Simulation summary

Compound  Space group  System  Method  Result
CsGaSnTe4  #125  -  r2SCAN+rVV10  cell volume per atom 42 A^3/atom
MgMnS2  #31  -  r2SCAN+rVV10  lowest optical phonon frequency ω_opt(Γ) 45 cm⁻¹
PtSnO4  #10  -  HSE06  calculated E_g^dir 1.54 eV
Li2Mn2N3  #12  -  r2SCAN  K_0 73 GPa
Ca3LaV4O12  Im-3  -  r2SCAN  highest magnetic moment on any atom 0.90 Bohr magnetons; magnetisation μ_0M 0.00 T; abs((N_↑ − N_↓)/(N_↑ + N_↓)) at E_F 0.00 %; E(lowest non-FM order) − E(FM) -17 meV per magnetic atom
Mg3In2GaAs3Se3  #25  -  HSE06  signed distance to the hull of all other phases (positive above) 47 meV/atom
Be4AlSbTe4  #160  temperature: 300  r2SCAN+rVV10  lattice contribution to the thermal conductivity at 300 K, maximized over direction (Boltzmann equation, r2SCAN functional) 38.61 W/mK; mean κ_lat at 300 K with no phonon–isotope scattering (r2SCAN phonon BTE) 43.17 W/mK; τ_4ph⁻¹/τ_tot⁻¹ for heat-carrying modes (r2SCAN-BTE, T = 300 K) 9.3 %; Λ at κ_cum/κ_L = 0.5 (r2SCAN phonon BTE, 300 K) 112.7 nm; lattice thermal conductivity κ_a at 300 K from r2SCAN BTE calculations 38.61 W/mK; κ_ph(300 K) parallel to b from the Peierls–Boltzmann equation at the r²SCAN level 38.61 W/mK
TaTc (221) surface  #221  -  r2SCAN  vacuum work function 4.1 eV